DFT results

transition-state theory on r2SCAN+rVV10 (no better than guessing on published processes) run on bare Mo(110) versus amorphous HfO2 with 6.7 OH per nm², initial uptake of tetrakis(dimethylamido)hafnium after the inhibitor pyridine (100 Pa; a layer with a one-molecule gap in each cell wherever it stays), precursor at 10 Pa (remark: this method missed its lab check on sticking probabilities; first steps on ideal surfaces, not a film's selectivity; one patch of a glass that a learned potential made; this approach missed its lab check on selectivity; uptake on Mo(110) may be too high) finished: log10 uptake rate on Mo(110) minus log10 uptake rate on HfO2 at 150 °C = -11.9, log10 uptake rate on Mo(110) minus log10 uptake rate on HfO2 at 250 °C = -11.6, log10 uptake rate on Mo(110) minus log10 uptake rate on HfO2 at 350 °C = -11.3